First-principles data

ScGeS<sub>3</sub> (P-31m) | r2SCAN+rVV10 | bulk modulus K: 34 GPa
ZnIn<sub>6</sub>Pb<sub>4</sub> (I4/mmm) | r2SCAN | bulk modulus K: 38 GPa
Ni3As (I-4) | r2SCAN | bulk modulus K: 189 GPa
Hf<sub>3</sub>Mn (Cmcm) | r2SCAN | bulk modulus K: 103 GPa
Ba<sub>6</sub>Sn<sub>2</sub>NBr (R-3) | r2SCAN | bulk modulus K: 28 GPa
LiBiS<sub>2</sub> (P3m1) | r2SCAN | bulk modulus K: 44 GPa
ThHfN<sub>2</sub> (R-3m) | PBEsol | bulk modulus K: 225 GPa
BaSnO2S (P4/mmm) | r2SCAN+rVV10 | bulk modulus K: 108 GPa
CuPtO<sub>2</sub> (I-4m2) | r2SCAN+U | bulk modulus K: 181 GPa
MgBe<sub>3</sub>Te<sub>4</sub> (P-43m) | r2SCAN+rVV10 | bulk modulus K: 54 GPa
SrMn(CO3)2 (P-1) | r2SCAN+U | bulk modulus K: 79 GPa
Cu<sub>3</sub>Mo<sub>2</sub>O<sub>9</sub> (P-1) | r2SCAN+U | bulk modulus K: 40 GPa